Calculated properties

In₂Sn₂S₃ in #15 by r2SCAN+rVV10 → mean Bader basin volume V_Bader of In 25.6 Å³, mean Bader basin volume V_Bader of Sn 22.6 Å³, mean Bader basin volume V_Bader of S 26.1 Å³